DFT results

We ran r²SCAN+rVV10 on interstitial Fe in 1T-HfS2 (space group P-3m1) and found that its d_min(Fe–S), q = +3 is 2.47 Å, its d_min(Fe–S), q = +2 is 2.51 Å, its d_min(Fe–S), q = +1 is 2.52 Å and its d_min(Fe–S), q = 0 is 2.24 Å.